| formula | space group | functional | energy relative to the zinc blende structure [meV/atom] |
|---|---|---|---|
| SiGe | P-6m2 | GGA-PBEsol | 7.61 |